r²SCAN run on trigonal ordered Cu2Te0.5Se0.5 (P3m1) finished: energy of formation = -0.07 eV/atom
r²SCAN run on trigonal WNiP8 (P-31c) finished: energy of formation = -0.27 eV/atom
r²SCANh run on monoclinic AgIrS2 (P2_1/m) finished: energy of formation = -0.46 eV/atom
r²SCAN run on KNaNi2Rh2AlSi3 (P4mm) finished: energy of formation = -0.48 eV/atom